Computed values

With r²SCAN, we obtain for a neutral Ta monovacancy (VTa) (site 1 of 2) in ZrTa2C3 (space group C2/c) (36-atom cell) a density of states within about 0.4 eV of the Fermi energy of 0.233 states/eV per atom.
Calculations on a Hg dopant on a Li site (HgLi) in RbLiCrO4 (space group P63) (1 in 6) with GW (G0W0@HSE06) (remark: doubtful) yield a calculated largest gap near E_F of 2.626 eV.
Calculations on an As dopant on a Se site (AsSe) in Ga2Se2Te (space group I41md) (1 in 12) with HSE06 yield a calculated largest gap near E_F of 1.964 eV and a calculated gap between the highest occupied and lowest unoccupied levels of 0.000 eV.
With MACE-MPA-0 (machine-learned potential), we obtain for Re4FeSi3 (space group I4/mcm) a G_Hill of 100.7 GPa, an E_Hill of 274.3 GPa, an elastic constant C11 of 512.2 GPa, an elastic constant C12 of 300.8 GPa, an elastic constant C13 of 224.8 GPa and an elastic constant C33 of 468.5 GPa.
With LDA, we obtain for Zr3N2 (space group R3m) (remark: doubtful: it includes the strain energy of another functional's geometry) an E_f of -1.69 eV/atom.
Calculations on the (10-10) surface of ScHf2N3 (space group P-3m1) (8.2 Å film) with PET-OMat-S (machine-learned potential) yield a surface energy γ of 2.73 J/m^2.
With r²SCAN, we obtain for Sn substituting for Sb in double perovskite Ba2YSbO6 (space group Fm-3m) (1 in 4) a ΔE_sub of 2.03 eV.
Calculations on the (1 0 0) surface of ScZr2In3 (space group Cmmm) (4.4 Å film) with PBEsol yield a density of states within about 0.2 eV of the Fermi energy of 1.887 states/eV per atom.
Calculations on neutral W on the Mn site (WMn) in NbWMn4 (space group F-43m) (24-atom cell, from the pure elements) with r²SCAN yield a ΔE_f of 0.27 eV.
With HSE06, we obtain for a Ga dopant on a Hf site (GaHf) in hafnium disilicide (space group C2/c) (1 in 10) a ΔE_sub of 4.32 eV.
Calculations on the (010) surface of SrCa5O6 (space group C2/m) (5.1 Å film) with HSE06 yield a calculated minimum direct energy gap of 2.384 eV.
Calculations on the (1 1 0) surface of CsCl-type VRu (12.6 Å film) with SOGGA yield a density of states within about 0.2 eV of the Fermi energy of 1.333 states/eV per atom.